DFT results

rock-salt hafnium nitride, (001) surface, 6.8 Å thick film | DFT (PBE) | average distance from each atom to its closest neighbor: 2.208 Å | slab thickness d between the centres of the outermost atoms: 4.716 Å | separation of the closest pair of atoms: 2.141 Å
W2Ga5 (P4/mbm), (100) surface, 13.6 Å thick film | DFT (PBEsol) | average distance from each atom to its closest neighbor: 2.623 Å | slab thickness d between the centres of the outermost atoms: 12.78 Å | separation of the closest pair of atoms: 2.501 Å
rock-salt BaS (Fm-3m), (110) surface, 13.7 Å film | DFT (PBE) | average distance from each atom to its closest neighbor: 3.094 Å | slab thickness d between the centres of the outermost atoms: 11.14 Å | separation of the closest pair of atoms: 3.055 Å
WMo (Cmmm), (100) surface, 4.7 Å film | DFT (PBEsol) | average distance from each atom to its closest neighbor: 2.644 Å | slab thickness d between the centres of the outermost atoms: 2.968 Å | separation of the closest pair of atoms: 2.630 Å
gold dioxide (I4_1/amd), (001) surface, 7.1 Å thick film | DFT (PBEsol) | average distance from each atom to its closest neighbor: 2.086 Å | slab thickness d between the centres of the outermost atoms: 5.718 Å | separation of the closest pair of atoms: 2.034 Å
aluminum sulfide (R-3c), (10-10) surface, 7.0 Å thick film | DFT (PBEsol) | average distance from each atom to its closest neighbor: 2.257 Å | slab thickness d between the centres of the outermost atoms: 5.949 Å | separation of the closest pair of atoms: 2.187 Å
ordered In0.5Ga0.5S0.5Se0.5 (R3m), 2D sheet, 1 layer thick | r2SCAN+D3(BJ) | average distance from each atom to its closest neighbor: 2.491 Å | thickness excluding van der Waals radii: 4.969 Å | a: 3.804 Å
Sn2SbBr (P-6m2), (11-20) surface, 4.3 Å thick film | DFT (PBEsol) | average distance from each atom to its closest neighbor: 2.906 Å | slab thickness d between the centres of the outermost atoms: 2.252 Å | separation of the closest pair of atoms: 2.890 Å
ordered Al0.5Ga0.5N (Pca2_1), (100) surface, 5.5 Å thick film | DFT (PBE) | average distance from each atom to its closest neighbor: 1.820 Å | slab thickness d between the centres of the outermost atoms: 3.612 Å | separation of the closest pair of atoms: 1.779 Å
HfSiO4 (I-4m2), (100) surface, 3.7 Å film | DFT (PBE) | average distance from each atom to its closest neighbor: 1.773 Å | slab thickness d between the centres of the outermost atoms: 2.584 Å | separation of the closest pair of atoms: 1.683 Å
Hf3O8 (Cmmm), (010) surface, 5.6 Å thick film | DFT (PBE) | average distance from each atom to its closest neighbor: 2.031 Å | slab thickness d between the centres of the outermost atoms: 5.021 Å | separation of the closest pair of atoms: 1.988 Å
WTiSi2 (P-6m2), (010) surface, 8.9 Å film | DFT (PBE) | average distance from each atom to its closest neighbor: 2.541 Å | slab thickness d between the centres of the outermost atoms: 7.369 Å | separation of the closest pair of atoms: 2.494 Å